{"compound": "ScGaO3", "space_group": "C2/m", "method": "MPB, on r2SCAN with the gap of HSE06", "minimum center-to-center spacing of two waveguides at a wavelength of 450 nm [nm]": 895}
{"compound": "Ba2LaTaO6", "space_group": "C2/m", "method": "MPB, on r2SCAN with the gap of HSE06", "minimum center-to-center spacing of two waveguides at a wavelength of 450 nm [nm]": 767}
{"compound": "Sn3(PO4)F3", "space_group": "R3", "method": "MPB, on r2SCAN with the gap of HSE06", "minimum center-to-center spacing of two waveguides at a wavelength of 450 nm [nm]": 1010}
{"compound": "Ba3WO6", "space_group": "Fm-3m", "method": "MPB, on r2SCAN with the gap of HSE06", "minimum center-to-center spacing of two waveguides at a wavelength of 450 nm [nm]": 745}
{"compound": "CsPaO3", "space_group": "Pm-3m", "system": "gap: own, wavelength: 450, height: 90", "method": "MPB, on r2SCAN", "minimum center-to-center spacing of two waveguides at a wavelength of 450 nm [nm]": 615}
{"compound": "BaLaGaO4", "space_group": "Cmc21", "method": "MPB, on r2SCAN with the gap of HSE06", "minimum center-to-center spacing of two waveguides at a wavelength of 450 nm [nm]": 774}
{"compound": "Y3Sb5O12", "space_group": "I-43m", "method": "MPB, on r2SCAN with the gap of HSE06", "minimum center-to-center spacing of two waveguides at a wavelength of 450 nm [nm]": 659}
{"compound": "tetragonal SrHfO3", "method": "MPB, on r2SCAN with the gap of HSE06", "minimum center-to-center spacing of two waveguides at a wavelength of 450 nm [nm]": 840}